Computed values

1. bare Ru(0001), Hf(NO3)4 adsorbed on a full inhibitor layer of bis(dimethylamino)dimethylsilane (bound by SiMe2(NMe2)2 → SiC6H17N2* + ½ H2; 1.9 per nm²), 1.57 nm² cell: r²SCAN+rVV10 (remark: the inhibitors move aside, over an unknown barrier) nearest-neighbour distance from the molecule's O to surface Ru 2.16 Å, nearest-neighbour distance from the molecule's N to surface Ru 2.20 Å, h(Hf) of the precursor above the uppermost heavy atom of the unperturbed layer -0.8 Å, net QTAIM (Bader) charge of the adsorbed species -1.44 e